Simulation summary

Calculations on CdCo3Mn4O12 (space group Im-3) with PBE+U yield a calculated band gap on the k-point mesh, which may exceed the true gap (0 if below 0.1 eV) of 0.00 eV.
Calculations on Mg₂CdPCl₃ (space group P4/mmm, tetragonal) with PET-OMAD-S (machine-learned potential) yield a min. optical phonon freq. at Γ (imag. as negative) of 48.54 cm-1.
Calculations on ordered AgTa₀.₅Nb₀.₅O₃ (space group R3̄, rhombohedral) with DFT (LDA) yield a formation energy of -2.24 eV/atom.
With SCAN, we obtain for ordered ZnS₀.₅Se₀.₅ (space group Pmn2₁, orthorhombic) a calculated smallest valence-to-conduction band gap at the same k-point of 1.900 eV.
Calculations on Ta₂Nb₂Mo₂C₃ (space group C2/m, monoclinic) with DFT (PBEsol) yield a cell parameter a of 11.06 Å, a b of 3.081 Å, a length of lattice vector c of 7.149 Å, a crystallographic density Dx of 10.84 g/cm3, an average nearest-neighbor distance of 2.137 Å and a β (conventional cell) of 102.8 degrees.
Calculations on TiNiCuLi (space group P4mm) with DFT (PBE) yield a volume per atom of 13.6 Å³/atom.
With revPBE, we obtain for InAl₂Sb₃ (space group Cm, monoclinic) (remark: doubtful: it includes the strain energy of another functional's geometry) a total energy with respect to the Cm configuration with 50% unlike-atom pairs of 7.562 meV atom⁻¹.
Calculations on Li₂AgF₃ (space group C2/m, monoclinic) with DFT (PBE) yield a calculated bandgap energy of 2.11 eV.
Calculations on Bi₃SbTe₆ (space group Pm, monoclinic) (+3% (001) biaxial strain, out-of-plane dimension fixed) with PBEsol+D3(BJ) (remark: doubtful: it includes the strain energy of another functional's geometry) yield a total energy per atom referenced to zero strain of 42.77 meV atom⁻¹.
Calculations on ordered WSe₁.₅Te₀.₅ (space group P3m1, trigonal) (+2% isotropic strain within the (0001) plane) with PBE+D3(BJ) yield an electron effective mass m* of 0.47 m₀.
Calculations on ordered LiInSi₀.₅Ge₁.₅O₆ (space group P1, triclinic) with DFT (PBE) yield a crystallographic density Dx of 4.565 g/cm3, an average nearest-neighbor distance of 1.793 Å, a cell parameter a of 5.579 Å, a b of 6.844 Å, a length of lattice vector c of 6.922 Å and an average distance from the In site to its 6 nearest neighbors of 2.205 Å.
Calculations on an atomically thin sheet of ordered CrICl₀.₅Br₁.₅ (biaxial strain ε∥ = +0.5%) with MACE-MPA-0+D3(BJ) (machine-learned potential) yield a total energy per atom referenced to zero strain of 0.315 meV atom⁻¹ and an avg. in-plane σ2D (tension > 0) of 0.219 N/m.
Calculations on wurtzite zinc monoxide (space group P6₃mc, hexagonal) with GW (G₀W₀@PBE) yield a calculated smallest valence-to-conduction band gap at the same k-point of 2.019 eV. Experimentally, ZnO (P63mc) has a band gap of 3.2 eV (300 K).
With DFT (PBEsol), we obtain for Ni₃Cu₃Sn₂ (space group R3̄m, rhombohedral) a volume per atom of 13.3 Å³/atom.
Calculations on BaCaTa2O6 (space group I-42m) with DFT (PBEsol) yield an average DOS within approximately ±0.2 eV of the Fermi level of 0.238 states/eV per atom.
With PBE+D3(BJ), we obtain for Ta₂Mo₂O₁₁ (space group R3̄m, rhombohedral) a calculated smallest valence-to-conduction band gap at the same k-point of 2.624 eV.